r2SCAN on PBEsol geometries run on Ru (P63/mmc), randomly placed Zr atoms on Ru sites, 12.0 per 100 lattice sites finished: approximate Ru share of the projected DOS at the Fermi level = 94 %, approximate Zr share of the projected DOS at the Fermi level = 6 %
r2SCAN on PBEsol geometries run on metallic rhodium (No. 225), ruthenium atoms randomly occupying rhodium lattice sites, 12.0 defects per 100 lattice sites finished: approximate Rh share of the projected DOS at the Fermi level = 88 %, approximate Ru share of the projected DOS at the Fermi level = 12 %
r2SCAN on PBEsol geometries run on molybdenum (No. 229), antimony atoms randomly occupying molybdenum lattice sites, 3.0 defects per 100 lattice sites finished: approximate Mo share of the projected DOS at the Fermi level = 99 %, approximate Sb share of the projected DOS at the Fermi level = 1 %
r2SCAN on PBEsol geometries run on tungsten (No. 229), fluorine atoms randomly occupying tungsten lattice sites, 3.0 defects per 100 lattice sites (remark: many defects may have changed form on relaxing) finished: approximate W share of the projected DOS at the Fermi level = 99 %, approximate F share of the projected DOS at the Fermi level = 1 %
r2SCAN on PBEsol geometries run on copper dialuminide (No. 140), zinc atoms randomly occupying aluminum lattice sites, 11.9 defects per 100 lattice sites, i.e. 18% of the Al sublattice finished: approximate Cu share of the projected DOS at the Fermi level = 52 %, approximate Al share of the projected DOS at the Fermi level = 35 %, approximate Zn share of the projected DOS at the Fermi level = 13 %
r2SCAN on PBEsol geometries run on nickel disilicide (No. 225), chlorine atoms randomly occupying silicon lattice sites, 5.8 defects per 100 lattice sites, i.e. 9% of the Si sublattice (remark: many defects may have changed form on relaxing) finished: approximate Ni share of the projected DOS at the Fermi level = 66 %, approximate Si share of the projected DOS at the Fermi level = 31 %, approximate Cl share of the projected DOS at the Fermi level = 4 %
GGA-PBEsol run on VSi2 (P6222), randomly placed Si vacancies, 3.2 per 100 lattice sites, or 5% of the Si sites, begun with parallel moments finished: approximate V share of the projected DOS at the Fermi level = 93 %, approximate Si share of the projected DOS at the Fermi level = 7 %
r2SCAN on PBEsol geometries run on copper (No. 225), germanium atoms randomly occupying copper lattice sites, 2.9 defects per 100 lattice sites finished: approximate Cu share of the projected DOS at the Fermi level = 97 %, approximate Ge share of the projected DOS at the Fermi level = 3 %
r2SCAN on PBEsol geometries run on tantalum metal (No. 229), ruthenium atoms randomly occupying tantalum lattice sites, 6.0 defects per 100 lattice sites finished: approximate Ta share of the projected DOS at the Fermi level = 97 %, approximate Ru share of the projected DOS at the Fermi level = 3 %
r2SCAN on PBEsol geometries run on TiN (Fm-3m), randomly placed B atoms on N sites, 2.9 per 100 lattice sites, or 6% of the N sites finished: approximate Ti share of the projected DOS at the Fermi level = 89 %, approximate N share of the projected DOS at the Fermi level = 11 %, approximate B share of the projected DOS at the Fermi level = 1 %